Simulation summary

Within r²SCAN+rVV10 with HSE06 band edges, Fm-3m CoSi2(111) on P63mc CdS(11-20) (remark: this method failed a lab check: a barrier's change between two metals on one substrate) is found to have an electron barrier of 0.242 eV and a hole barrier of 1.95 eV.
samarium on indium arsenide (110) was studied in r²SCAN with HSE06 band edges (remark: this method failed a lab check: a barrier's change between two contacts on one III–V crystal; this method failed a lab check: a barrier's change between two nitrides or other such compounds on Si or Ge; 4f levels left out), where its electron barrier equals -0.601 eV and its hole barrier equals 0.850 eV.
Within r²SCAN+rVV10 with HSE06 band edges, sodium (110) (Im-3m) on top of molybdenum disulfide (0001) (P63/mmc) (remark: this method failed a lab check: a barrier's change between two metals on one substrate) is found to have an electron barrier of 0.425 eV and a hole barrier of 1.02 eV.
titanium trialuminide (001) (I4/mmm) on top of niobium iron antimonide (100) (F-43m) was studied in r²SCAN+rVV10 with HSE06 band edges (remark: this method failed a lab check: a barrier's change between two metals on one substrate), where its electron barrier equals 0.485 eV and its hole barrier equals 0.771 eV.